First-principles data

a-InGaZnO4, O atom (bonded to 3 In and 1 Zn; 3.08 Å from the defect) at interstitial H (charge -1; as H on metal; nearest metals In at 1.8 Å, In at 2.0 Å, Ga at 3.0 Å, Ga at 3.0 Å and In at 3.1 Å) by r2SCAN (remark: such values missed their lab check; a learned potential made the glass; usually not the lowest form at this charge; includes a lasting rearrangement of the glass) -> C_Q (e²qQ/h) of ¹⁷O -1.84 MHz, EFG tensor asymmetry 0.55
α-cristobalite SiO2(101) with 4.9 single silanols per nm², loss peak (mostly the O-H stretch of weakly hydrogen-bonded OH bonded to Si) in the infrared difference spectrum (after less before, reacting groups only, field normal to the surface, 20 cm-1 line width) of the step Mo(CO)6 → Mo(CO)5* + CO, 1.6 nm² cell by r2SCAN+rVV10 (remark: not checked against measurements; the product may have lower forms) -> IR band strength lost per cell, taken as that of one line with the same peak amplitude 25 km/mol